| Crystal | Symmetry | Case | Theory | Remark | Result | measured |
|---|---|---|---|---|---|---|
| V2MgO2F6 | P1 | - | the RPA on the spins' coupling (on r2SCAN+U's orbitals) | too small to rank the orders | E_AFM − EFM (RPA) 0.0 meV per magnetic atom | - |
| Sr2ScF7 | P21/c | - | DFT-r2SCAN | - | K0 77 GPa | - |
| pyrochlore V2Er2O7 | - | - | DFT-r2SCAN | - | volume per atom 11.1 A^3/atom | - |
| Ca2P2S6 | P2_1/c | - | diffusion Monte Carlo on cohesion (with LDA's fixed nodes) | - | E_coh (DMC) 4.00 eV atom⁻¹ | - |
| Ti2AlO5 | Cmc2_1 | - | PBEsol+DMFT at 600 K, paramagnetic | - | largest single-axis instantaneous local moment from dynamical mean-field theory 1.37 μ_B; largest PM-state long-lived site magnetic moment along one axis calculated with DMFT 0.94 μ_B; PM-phase electronic gap within DMFT 0.85 eV | - |
| Ca3WO6 | P21/c | - | r2SCAN+U | - | magnetization M 0.00 μB/atom | - |
| SiSe (silicon monoselenide) | Cmc2_1 | - | r2SCAN+rVV10, harmonic | - | frequency of the lowest-lying optic mode at the Brillouin-zone centre (r²SCAN, imaginary taken as negative) 62 cm-1; highest optical phonon frequency at the Gamma point calculated with r2SCAN without LO/TO splitting 528 cm-1; ω_min at cell-doubling q-points (r2SCAN, negative if imaginary) 19 cm-1; most negative vibrational frequency with the r2SCAN meta-GGA (0 if all frequencies are real) 0 cm-1; maximum phonon wavenumber at the r2SCAN level 528 cm-1; r2SCAN phonon frequency averaged over all modes 245 cm-1 | - |
| Cr5B3 | I4/mcm | - | DFT-r2SCAN | - | mass density 6.73 g/cm³; decomposition energy ΔEd (compound minus competing phases) 39 meV per atom; cohesion energy 4.78 eV atom⁻¹; DOS(EF) 0.70 per eV per atom | - |
| ScSi (scandium monosilicide) | Fm-3m | - | DFT-r2SCAN | - | mass density 2.96 g/cm³; cohesion energy 4.72 eV atom⁻¹; DOS(EF) 0.84 per eV per atom | ScSi (Cmcm): density 3.363 g/cm³ (X-ray) |
| V2Al2O7 | C2/c | - | r2SCAN+U | the magnetic order is undecided | magnetization M 0.18 μB/atom | - |
| Pt2Rh4Ce2B | I4/mmm | - | DFT-r2SCAN | - | K0 194 GPa | - |
| NaB3H8 | Pmn21 | (100) surface | r2SCAN+rVV10 | - | E_vac − E_VBM 7.45 eV | - |